At the r2SCAN meta-GGA level, MnPd4Zn3 (Pmmm) shows a heat of formation of -0.57 eV per atom.